Simulation summary

r²SCAN+SOC run on RhPd in P3m1, (11-20) surface, 6.8 Å film (remark: doubtful) finished: density of states within about 0.2 eV of the Fermi level = 1.685 states/eV per atom
r²SCAN run on Al₂Ru₃Ti(101) slab in P4/mmm, #123, thickness t = 11.4 Å finished: density of states within about 0.2 eV of the Fermi level = 0.588 states/eV per atom
LDA run on Ga₂Mo₃VC₂ in P3m1, #156 finished: density of states within about 0.2 eV of the Fermi level = 0.675 states/eV per atom
r²SCAN run on V3Mo2Ru in P4/mmm, (101) surface, 11.4 Å film finished: density of states within about 0.2 eV of the Fermi level = 0.751 states/eV per atom
HSEsol run on Ni₃Pt₃Co, (010)-oriented slab, thickness t ≈ 7 Å (ordered-cell indices) finished: density of states within about 0.2 eV of the Fermi level = 0.335 states/eV per atom, spin polarisation near the Fermi level = -19.04 %, largest spin moment on one atom = 2.392 μB
TASK run on CuPdIrTi(110) slab in F4̄3m, #216, thickness t = 10.7 Å finished: density of states within about 0.2 eV of the Fermi level = 0.388 states/eV per atom
HSE06 run on ZnSr₂Ba₂(101) slab in I4/mmm, #139, thickness t = 12.1 Å finished: density of states within about 0.2 eV of the Fermi level = 1.212 states/eV per atom
r²SCAN+D3(BJ)-ATM run on ScSeS in P2₁, #4 (remark: doubtful: the cell's symmetry or starting geometry may have kept it from a lower structure) finished: density of states within about 0.2 eV of the Fermi level = 0.000 states/eV per atom
PBEsol run on MoV₅(100) slab in Cmmm, #65, thickness t = 8.5 Å finished: density of states within about 0.2 eV of the Fermi level = 1.391 states/eV per atom
r²SCAN+SOC run on NbSn2 in I4/mmm, (100) surface, 5.4 Å film finished: density of states within about 0.2 eV of the Fermi level = 0.649 states/eV per atom
r²SCAN run on La₂MgCa(110) slab in P4/mmm, #123, thickness t = 5.7 Å (remark: doubtful) finished: density of states within about 0.2 eV of the Fermi level = 1.008 states/eV per atom
HSE06 run on SnGa₂Au₂Sr(112̄0) slab in P3̄m1, #164, thickness t = 9.0 Å finished: density of states within about 0.2 eV of the Fermi level = 0.347 states/eV per atom
HSE06 run on Mo₂Zr₂C₃(112̄0) slab in R3m, #160, thickness t = 7.9 Å finished: density of states within about 0.2 eV of the Fermi level = 0.434 states/eV per atom
r²SCAN+SOC run on Hf2TiAl3 in P63/mmc, (10-10) surface, 9.2 Å film finished: density of states within about 0.2 eV of the Fermi level = 0.907 states/eV per atom
r²SCAN+rVV10 run on Sn₃Ni₂IrLa₃ in P6̄2m, #189 finished: density of states within about 0.2 eV of the Fermi level = 0.405 states/eV per atom
r²SCAN run on RhNi2Te6 in P-31m, (10-10) surface, 5.8 Å film finished: density of states within about 0.2 eV of the Fermi level = 0.929 states/eV per atom
HSE03 run on Al₅In in P4/mmm, #123 finished: density of states within about 0.2 eV of the Fermi level = 0.379 states/eV per atom
BEEF-vdW run on Co2PtNi8 in C2/m, (001) surface, 16.1 Å film finished: density of states within about 0.2 eV of the Fermi level = 1.220 states/eV per atom, spin polarisation near the Fermi level = -75.44 %, largest spin moment on one atom = 1.963 μB
r²SCAN+D3(BJ) run on InAu₃Sb₂ in I4/mmm, #139 finished: density of states within about 0.2 eV of the Fermi level = 0.389 states/eV per atom
PBEsol run on Sc5ZrAu4 in P4/mmm, (110) surface, 9.3 Å film finished: density of states within about 0.2 eV of the Fermi level = 1.007 states/eV per atom
HSE12s run on Ni₂PtCo₃(110) slab in C2/m, #12, thickness t = 9.7 Å finished: density of states within about 0.2 eV of the Fermi level = 0.249 states/eV per atom, spin polarisation near the Fermi level = -19.81 %
PBEsol run on NiCoSrP₂(100) slab in I4̄m2, #119, thickness t = 7.6 Å finished: density of states within about 0.2 eV of the Fermi level = 0.563 states/eV per atom, largest spin moment on one atom = 0.000 μB
r²SCAN run on L11-ordered CuAu(101̄0) slab, thickness t = 12.2 Å finished: density of states within about 0.2 eV of the Fermi level = 0.286 states/eV per atom
LDA run on RhNb(101) slab in P4/mmm, #123, thickness t = 9.1 Å finished: density of states within about 0.2 eV of the Fermi level = 1.000 states/eV per atom
HSE06 run on HfFe4Ge2 in P42/mnm, (100) surface, 10.4 Å film finished: density of states within about 0.2 eV of the Fermi level = 0.286 states/eV per atom, spin polarisation near the Fermi level = -4.64 %, largest spin moment on one atom = 3.197 μB
LDA run on Y2ScGe2 in P4/mbm, (100) surface, 14.5 Å film finished: density of states within about 0.2 eV of the Fermi level = 0.868 states/eV per atom
HSE06 run on delta-Al3Ni2 in P-3m1, (11-20) surface, 8.0 Å film (remark: doubtful) finished: density of states within about 0.2 eV of the Fermi level = 0.367 states/eV per atom
PBEsol run on Ni₅Pd₇, (100)-oriented slab, thickness ≈ 11 Å, Au substituted for the outermost Ni finished: density of states within about 0.2 eV of the Fermi level = 1.507 states/eV per atom, spin polarisation near the Fermi level = -66.80 %, largest spin moment on one atom = 0.863 μB
PBEsol run on Co3PtCu3 in R3m finished: density of states within about 0.2 eV of the Fermi level = 0.985 states/eV per atom, spin polarisation near the Fermi level = -66.81 %, largest spin moment on one atom = 1.715 μB
PBEsol run on La2AgF8 in C2/m, (010) surface, 5.6 Å film finished: density of states within about 0.2 eV of the Fermi level = 0.372 states/eV per atom
LDA (VWN) run on Pd₄Te in P4̄2₁c, #114 finished: density of states within about 0.2 eV of the Fermi level = 0.421 states/eV per atom
PBEsol run on CoFe₂B₂(101) slab in P4/mbm, #127, thickness t = 3.8 Å finished: density of states within about 0.2 eV of the Fermi level = 0.853 states/eV per atom, spin polarisation near the Fermi level = -29.48 %, largest spin moment on one atom = 2.179 μB